Calculated properties

MgPbSn4Se6 (space group P2/m), neutral Se vacancy (site 2 of 4), 24-atom cell, from the pure elements by WC (remark: doubtful: it includes the strain energy of another functional's geometry) → formation energy 2.53 eV
Rb2MnI6 (space group Fm-3m, no. 225), neutral Rb self-interstitial (Rb_i), 36 atoms per supercell, pure elements as reference by r2SCAN → formation energy -2.43 eV
GeSi12C3 (space group P1, no. 1), neutral Si vacancy (V_Si) (site 9 of 12), 32 atoms per supercell, pure elements as reference by LDA (remark: doubtful: it includes the strain energy of another functional's geometry) → formation energy 1.19 eV
SrMg8Zn4 (space group I4/mmm, no. 139), neutral Sr vacancy (V_Sr), 52 atoms per supercell, pure elements as reference by PBEsol → formation energy 2.11 eV
In5GaP3As3 (space group Pm, no. 6), neutral P vacancy (V_P) (site 1 of 3), 24 atoms per supercell, pure elements as reference by PBEsol → formation energy 2.21 eV
Sn5Ge7 (space group P3m1), neutral Cu interstitial, 36-atom cell, Sn-rich by mBEEF (remark: doubtful: it includes the strain energy of another functional's geometry) → formation energy 0.92 eV
InGa7P5As3 (space group Cm, no. 8), neutral As vacancy (V_As) (site 1 of 3), 32 atoms per supercell, pure elements as reference by PBEsol → formation energy 2.99 eV
La2Pt5Zn5 (space group Pmmm, no. 47), neutral Pt vacancy (V_Pt) (next to 4 Pt and 4 Zn), 24 atoms per supercell, pure elements as reference by PBEsol → formation energy 1.86 eV
Hf2TiZrO8 (space group I-4, no. 82), neutral Ti vacancy (V_Ti), 48 atoms per supercell, pure elements as reference by r2SCAN+D3(BJ)-ATM (remark: doubtful: it includes the strain energy of another functional's geometry) → formation energy 15.73 eV
Nb2RuPd5 (space group Pbam, no. 55), neutral Ru antisite on the Nb site (Ru_Nb), 32 atoms per supercell, pure elements as reference by MACE-MPA-0 (machine-learned potential) → formation energy 1.78 eV
La2PdCu3Ge4 (space group P-4m2), neutral Ge vacancy (site 2 of 3), 30-atom cell, from the pure elements by r2SCAN+SOC (remark: doubtful: it includes the strain energy of another functional's geometry) → formation energy 1.08 eV
Ca4LaSe5 (space group I4/mmm, no. 139), neutral Ca vacancy (V_Ca) (site 2 of 2), 30 atoms per supercell, pure elements as reference by vdW-DF3-opt2 (remark: doubtful: it includes the strain energy of another functional's geometry) → formation energy 2.67 eV
ScBiO3 (space group R-3), neutral Sc vacancy, 30-atom cell, from the pure elements by r2SCAN → formation energy 10.40 eV
Ti2CrCN2 (space group I4mm, no. 107), neutral N vacancy (V_N) (next to 1 Cr and 5 Ti), 30 atoms per supercell, pure elements as reference by r2SCAN+rVV10 (remark: not the ground state; doubtful: it includes the strain energy of another functional's geometry) → formation energy 3.07 eV
BeO (beryllium oxide) (space group P63/m, no. 176), neutral interstitial H atom (H_i), in the beryllium-rich limit, using a cell of 36 atoms by r2SCAN → formation energy 2.43 eV
RbNaHgF6 (space group P312, no. 149), neutral F self-interstitial (F_i), 27 atoms per supercell, pure elements as reference by HSE06 (remark: doubtful: it includes the strain energy of another functional's geometry) → formation energy -1.26 eV